Computed values

Crystal, Symmetry, Case, Theory, Remark, Result
rhombohedral Bi3SbTe6, R-3m, "O at an interstitial site, alloy with an ordered atomic arrangement", DD-RSH-CAM, -, "nearest-neighbour O–Sb distance, charge state 0 1.96 angstrom; nearest-neighbour O–Sb distance, charge state -2 2.04 angstrom"
amorphous In-Zn oxide (In:Zn = 2:1), -, "O atom (neighbours Zn at 1.89 Å (which has 4 O), In at 2.11 Å (6 O), In at 2.18 Å (6 O), In at 2.27 Å (6 O)), defect-free, quenched sample 7, 1 eV broadening, energy scale calibrated to ZnO's measured peak", LAK with a full core hole on r2SCAN geometries, not checked against measurements; a learned potential made the glass, "O K-edge XAS peak cross-section (1st of 3 peaks) 0.81 Mb; σ_peak (O K-edge, 2nd of 3 peaks) 1.01 Mb; σ_abs at the 3rd of 3 O K-edge peaks 0.44 Mb"